First-principles data

Within TASK on r²SCAN+rVV10 geometries, a short-circuited TaN(111)/Hf$_{0.5}$Zr$_{0.5}$O$_{2}$(001)/TaN(111) capacitor with a polar Pca2_1 film and Ta-terminated electrodes (8 cation planes thick, ordered alloy, rock-salt TaN strained to fit the film, abrupt single-domain model, polarization counted from cubic fluorite, with 1/2 F added for each outermost cation at its top interface, polarized away from the top interface) (remark: not checked against measurements; an electrode reconstructed) is found to have an electric field across the film thickness (negative when opposing the polarisation) of 2.8 MV/cm. a short-circuited TiN(111)/Hf$_{0.5}$Zr$_{0.5}$O$_{2}$(001)/TiN(111) capacitor with a polar Pca2_1 film and Ti-terminated electrodes (8 cation planes thick, ordered alloy, rock-salt TiN strained to fit the film, abrupt single-domain model, polarization counted from cubic fluorite, with 1 O removed for each outermost cation at its top interface, polarized toward the top interface) was studied in LDA on r²SCAN+rVV10 geometries (remark: not checked against measurements; a band edge is near the Fermi level in r2SCAN+rVV10, so carriers may spill into the film), where its electric field across the film thickness (negative when opposing the polarisation) equals -3.0 MV/cm. Within LDA on r²SCAN+rVV10 geometries, a shorted ferroelectric capacitor with P4mm PbTiO$_{3}$(001) meeting the terminal Ru plane of RuAl(001) at both interfaces (16 cation planes thick, ending in TiO2 below and PbO above, CsCl-type RuAl strained to fit the film, abrupt single-domain model, polarized toward the top interface) (remark: not checked against measurements; the electrode is strained by up to 8.0%) is found to have an electric field across the film thickness (negative when opposing the polarisation) of -0.6 MV/cm. a parallel-plate capacitor of wurtzite-type Al$_{0.67}$Sc$_{0.33}$N(0001) with both Pd(001) plates grounded (8 cation planes thick, ordered alloy with zigzag chains of the rarer cation, fcc Pd strained to fit the film, abrupt single-domain model) was studied in r²SCAN+rVV10 (remark: not checked against measurements; the electrode is strained by up to 6.7%; an electrode reconstructed), where its electric field across the film thickness (negative when opposing the polarisation) equals -3.2 MV/cm. Within RPBE on r²SCAN+rVV10 geometries, a short-circuited Pd(111)/Hf$_{0.5}$Zr$_{0.5}$O$_{2}$(001)/Pd(111) capacitor with a polar Pca2_1 film (8 cation planes thick, ordered alloy, fcc Pd strained to fit the film, abrupt single-domain model, polarization counted from cubic fluorite) (remark: not checked against measurements; the electrode is strained by up to 5.4%) is found to have an electric field across the film thickness (negative when opposing the polarisation) of 3.6 MV/cm. a CoSi$_{2}$/Hf$_{0.5}$Zr$_{0.5}$O$_{2}$/CoSi$_{2}$ capacitor (polar Pca2_1 (001) film, (110) electrodes, short-circuited) (8 cation planes thick, ordered alloy, fluorite-type CoSi2 strained to fit the film, abrupt single-domain model, polarization counted from cubic fluorite) was studied in LDA on r²SCAN+rVV10 geometries (remark: not checked against measurements), where its electric field across the film thickness (negative when opposing the polarisation) equals 2.4 MV/cm. a short-circuited Mo(110)/Hf$_{0.5}$Zr$_{0.5}$O$_{2}$(001)/Mo(110) capacitor with a polar Pca2_1 film (8 cation planes thick, ordered alloy, bcc Mo strained to fit the film, abrupt single-domain model, polarization counted from cubic fluorite, with 1/2 O added for each outermost cation at its top interface, polarized toward the top interface) was studied in LDA on r²SCAN+rVV10 geometries (remark: not checked against measurements), where its electric field across the film thickness (negative when opposing the polarisation) equals 0.0 MV/cm. Within r²SCAN+rVV10, a parallel-plate capacitor of wurtzite-type Al$_{0.67}$Sc$_{0.33}$N(0001) with both Au(001) plates grounded (8 cation planes thick, ordered alloy with zigzag chains of the rarer cation, fcc Au strained to fit the film, abrupt single-domain model) (remark: not checked against measurements) is found to have an electric field across the film thickness (negative when opposing the polarisation) of -3.5 MV/cm. Within RPBE on r²SCAN+rVV10 geometries, a shorted capacitor of tetragonal (P4mm) PbTiO3 (001) between O-ended IrO2(110) electrodes (11 cation planes thick, ending in PbO, rutile IrO2 strained to fit the film, single domain) (remark: not checked against measurements; an electrode reconstructed; an interface reacted) is found to have an electric field across the film thickness (negative when opposing the polarisation) of -1.8 MV/cm. a shorted capacitor of polar (Pca21) Hf0.5Zr0.5O2 (001) between N-ended WN(0001) electrodes (8 cation planes thick, ordered alloy, NiAs-type WN strained to fit the film, abrupt single-domain model, polarization counted from cubic fluorite) was studied in self-consistent HSE06 on r²SCAN+rVV10 geometries (remark: not checked against measurements; the electrode is strained by up to 7.2%; the relaxation didn't fully converge; an electrode reconstructed; a hybrid is unreliable in the metal), where its electric field across the film thickness (negative when opposing the polarisation) equals 12.5 MV/cm. Within LDA on r²SCAN+rVV10 geometries, a shorted ferroelectric capacitor with P4mm PbTiO$_{3}$(001) meeting the terminal Co plane of CoAl(001) at both interfaces (16 cation planes thick, ending in TiO2 below and PbO above, CsCl-type CoAl strained to fit the film, abrupt single-domain model, polarized away from the top interface) (remark: not checked against measurements; sensitive to spin; carriers spilled into the film in r2SCAN+rVV10, so barriers and fields reflect a pinned band edge, not the interface) is found to have an electric field across the film thickness (negative when opposing the polarisation) of -2.8 MV/cm. Within LDA on r²SCAN+rVV10 geometries, a short-circuited Cr(110)/ZrO$_{2}$(001)/Cr(110) capacitor with a polar Pca2_1 film (8 cation planes thick, bcc Cr strained to fit the film, abrupt single-domain model, polarization counted from cubic fluorite) (remark: not checked against measurements) is found to have an electric field across the film thickness (negative when opposing the polarisation) of -0.8 MV/cm. a short-circuited RuO$_{2}$(100)/Hf$_{0.5}$Zr$_{0.5}$O$_{2}$(001)/RuO$_{2}$(100) capacitor with a polar Pca2_1 film and O-terminated electrodes (8 cation planes thick, ordered alloy, rutile RuO2 strained to fit the film, abrupt single-domain model, polarization counted from cubic fluorite, with 1/2 O added for each outermost cation at its top interface, polarized away from the top interface) was studied in TASK on r²SCAN+rVV10 geometries (remark: not checked against measurements; sensitive to spin; the film became distorted at an interface), where its electric field across the film thickness (negative when opposing the polarisation) equals -11.6 MV/cm. a short-circuited Al(111)/Hf$_{0.5}$Zr$_{0.5}$O$_{2}$(001)/Al(111) capacitor with a polar Pca2_1 film (8 cation planes thick, ordered alloy, fcc Al strained to fit the film, abrupt single-domain model, polarization counted from cubic fluorite) was studied in TASK on r²SCAN+rVV10 geometries (remark: not checked against measurements; the electrode is strained by up to 6.9%), where its electric field across the film thickness (negative when opposing the polarisation) equals 1.4 MV/cm. Within RPBE on r²SCAN+rVV10 geometries, the short-circuited NiSi$_{2}$/o-HfO$_{2}$/NiSi$_{2}$ heterostructure (polar Pca2_1 phase, Ni-terminated electrodes, all layers (001)-oriented) (8 cation planes thick, fluorite-type NiSi2 strained to fit the film, abrupt single-domain model, polarization counted from cubic fluorite) (remark: not checked against measurements; the electrode is strained by up to 6.7%) is found to have an electric field across the film thickness (negative when opposing the polarisation) of 2.9 MV/cm. Within r²SCAN+rVV10, the short-circuited Pt/o-Hf$_{0.5}$Zr$_{0.5}$O$_{2}$/Pt heterostructure (polar Pca2_1 phase, all layers (111)-oriented) (6 cation planes thick, ordered alloy, fcc Pt strained to fit the film, abrupt single-domain model, polarization counted from cubic fluorite, with Al in place of all the outermost cations and 1/2 O removed for each outermost cation at its top interface, polarized away from the top interface) (remark: not checked against measurements; an electrode reconstructed) is found to have an electric field across the film thickness (negative when opposing the polarisation) of -0.6 MV/cm. a shorted KNbO$_{3}$-based FeCAP (P4mm phase, (001) orientation) with Rh(001) electrodes (16 cation planes thick, ending in NbO2 below and KO above, fcc Rh strained to fit the film, abrupt single-domain model, polarized toward the top interface, reached by spontaneous reversal from the opposite polarity) was studied in r²SCAN+rVV10 (remark: not checked against measurements; a band edge is near the Fermi level in r2SCAN+rVV10, so carriers may spill into the film), where its electric field across the film thickness (negative when opposing the polarisation) equals -0.3 MV/cm. Within r²SCAN+rVV10, a shorted capacitor of monoclinic (P21/c) ZrO$_{2}$ (001) between O-ended RuO$_{2}$(100) electrodes (8 cation planes thick, clamped to the polar phase's lattice, twofold axis a along the polar phase's long axis, rutile RuO2 strained to fit the film, abrupt single-domain model) (remark: not checked against measurements; an electrode reconstructed) is found to have a strength of the electric field in the film perpendicular to its plane of 0.0 MV/cm. a shorted capacitor of polar (Pca21) HfO2 (001) between Mo-ended MoN(0001) electrodes (8 cation planes thick, NiAs-type MoN strained to fit the film, abrupt single-domain model, polarization counted from cubic fluorite) was studied in PBEsol on r²SCAN+rVV10 geometries (remark: not checked against measurements; the electrode is strained by up to 5.7%), where its electric field across the film thickness (negative when opposing the polarisation) equals 3.5 MV/cm. Within LDA on r²SCAN+rVV10 geometries, a wurtzite-type Al$_{0.86}$Sc$_{0.14}$N(0001) capacitor with N-terminated NbN(111) electrodes at zero bias (8 cation planes thick, ordered alloy with zigzag chains of the rarer cation, rock-salt NbN strained to fit the film, single domain) (remark: not checked against measurements; an electrode reconstructed; an interface reacted) is found to have an electric field across the film thickness (negative when opposing the polarisation) of -3.2 MV/cm. a shorted TiC/PbZr$_{0.5}$Ti$_{0.5}$O$_{3}$/TiC ferroelectric capacitor (tetragonal P4mm film, all layers (001)-oriented) (17 cation planes thick, ending in PbO, ordered alloy, rock-salt TiC strained to fit the film, abrupt single-domain model) was studied in r²SCAN+rVV10 (remark: not checked against measurements; the electrode is strained by up to 7.7%; a band edge is near the Fermi level in r2SCAN+rVV10, so carriers may spill into the film), where its electric field across the film thickness (negative when opposing the polarisation) equals -4.2 MV/cm. a short-circuited W(110)/HfO$_{2}$(001)/W(110) capacitor with a polar Pca2_1 film (8 cation planes thick, bcc W strained to fit the film, abrupt single-domain model, polarization counted from cubic fluorite, with 1 O added for each outermost cation at its top interface, polarized toward the top interface) was studied in PBEsol on r²SCAN+rVV10 geometries (remark: not checked against measurements), where its electric field across the film thickness (negative when opposing the polarisation) equals 0.1 MV/cm. a wurtzite-type Al$_{0.86}$B$_{0.14}$N(0001) capacitor with N-terminated TiN(111) electrodes at zero bias (8 cation planes thick, ordered alloy with zigzag chains of the rarer cation, rock-salt TiN strained to fit the film, single domain) was studied in RPBE on r²SCAN+rVV10 geometries (remark: not checked against measurements; an electrode reconstructed; an interface reacted), where its electric field across the film thickness (negative when opposing the polarisation) equals -0.3 MV/cm. the short-circuited Ir/o-Hf$_{0.5}$Zr$_{0.5}$O$_{2}$/Ir heterostructure (polar Pca2_1 phase, all layers (111)-oriented) (6 cation planes thick, ordered alloy, fcc Ir strained to fit the film, abrupt single-domain model, polarization counted from cubic fluorite, with 1/2 O removed and 1/2 F added for each outermost cation at its top interface, polarized away from the top interface) was studied in r²SCAN+rVV10 (remark: not checked against measurements), where its electric field across the film thickness (negative when opposing the polarisation) equals 2.9 MV/cm. a short-circuited W(110)/Hf$_{0.5}$Zr$_{0.5}$O$_{2}$(001)/W(110) capacitor with a polar Pca2_1 film (8 cation planes thick, ordered alloy, bcc W strained to fit the film, abrupt single-domain model, polarization counted from cubic fluorite, with Ta in place of all the outermost cations and 1/2 O added for each outermost cation at its top interface, polarized toward the top interface) was studied in RPBE on r²SCAN+rVV10 geometries (remark: not checked against measurements), where its electric field across the film thickness (negative when opposing the polarisation) equals -1.1 MV/cm. Within PBEsol on r²SCAN+rVV10 geometries, a shorted capacitor of polar (Pca21) Hf0.5Zr0.5O2 (001) between O-ended IrO2(100) electrodes (8 cation planes thick, ordered alloy, rutile IrO2 strained to fit the film, abrupt single-domain model, polarization counted from cubic fluorite, with 1/2 O removed for each outermost cation at its top interface, polarized away from the top interface) (remark: not checked against measurements) is found to have an electric field across the film thickness (negative when opposing the polarisation) of -5.2 MV/cm. Within LDA on r²SCAN+rVV10 geometries, a short-circuited ZrN(111)/ZrO$_{2}$(001)/ZrN(111) capacitor with a polar Pca2_1 film and N-terminated electrodes (8 cation planes thick, rock-salt ZrN strained to fit the film, single domain, polarization counted from cubic fluorite) (remark: not checked against measurements; the electrode is strained by up to 6.2%; an electrode reconstructed; an interface reacted) is found to have an electric field across the film thickness (negative when opposing the polarisation) of -3.2 MV/cm. a wurtzite-type Ga$_{0.67}$Sc$_{0.33}$N(0001) capacitor with C-terminated TiC(111) electrodes at zero bias (8 cation planes thick, ordered alloy with zigzag chains of the rarer cation, rock-salt TiC strained to fit the film, single domain) was studied in r²SCAN+rVV10 (remark: not checked against measurements; the electrode is strained by up to 6.3%; an electrode reconstructed; an interface reacted), where its electric field across the film thickness (negative when opposing the polarisation) equals 1.0 MV/cm. Within TASK on r²SCAN+rVV10 geometries, a short-circuited Ru(0001)/HfO$_{2}$(111)/Ru(0001) capacitor with a polar Pca2_1 film (6 cation planes thick, hcp Ru strained to fit the film, abrupt single-domain model, polarization counted from cubic fluorite, with 1/2 H added for each outermost cation at its top interface, polarized toward the top interface) (remark: not checked against measurements) is found to have an electric field across the film thickness (negative when opposing the polarisation) of 0.9 MV/cm. a short-circuited ZrB$_{2}$(0001)/ZrO$_{2}$(001)/ZrB$_{2}$(0001) capacitor with a polar Pca2_1 film and Zr-terminated electrodes (8 cation planes thick, AlB2-type ZrB2 strained to fit the film, abrupt single-domain model, polarization counted from cubic fluorite) was studied in PBEsol on r²SCAN+rVV10 geometries (remark: not checked against measurements; the film became distorted at an interface), where its electric field across the film thickness (negative when opposing the polarisation) equals -2.4 MV/cm. a shorted BaTiO$_{3}$-based FeCAP (P4mm phase, (001) orientation) with Pt(001) electrodes (17 cation planes thick, ending in TiO2, fcc Pt strained to fit the film, abrupt single-domain model, with Hf in place of all the outermost cations at its top interface, polarized toward the top interface) was studied in LDA on r²SCAN+rVV10 geometries (remark: not checked against measurements; a band edge may be pinned at the Fermi level), where its electric field across the film thickness (negative when opposing the polarisation) equals 0.4 MV/cm. Within LDA on r²SCAN+rVV10 geometries, a RuAl/Hf$_{0.5}$Zr$_{0.5}$O$_{2}$/RuAl capacitor (polar Pca2_1 (001) film, (110) electrodes, short-circuited) (8 cation planes thick, ordered alloy, CsCl-type RuAl strained to fit the film, abrupt single-domain model, polarization counted from cubic fluorite, with 1 O removed for each outermost cation at its top interface, polarized away from the top interface) (remark: not checked against measurements) is found to have an electric field across the film thickness (negative when opposing the polarisation) of 1.6 MV/cm.